{"compound": "Ge₂LaMgMn", "space_group": "I4̄m2, No. 119", "method": "r2SCAN", "average interband dielectric loss factor ε″ over the 800–2500 nm band": 25}
{"compound": "Na4In3SbSe8", "space_group": "R-3m", "method": "r²SCAN+rVV10", "absolute value of eQV_zz/h at the antimony nucleus [MHz]": 13.6, "highest NQR transition frequency for Sb [MHz]": 4.09}
{"compound": "Cl₅YZn", "space_group": "C2/c, No. 15", "method": "r²SCAN+rVV10", "electron effective mass [mₑ]": 1.10}
{"compound": "C₁₃H₁₃NO₆", "space_group": "P1̄, No. 2", "method": "r²SCAN+rVV10", "Bader partial charge averaged over C sites [e]": 0.33, "Bader partial charge averaged over H sites [e]": 0.08, "Bader partial charge averaged over O sites [e]": -0.96, "Bader partial charge averaged over N sites [e]": 0.36}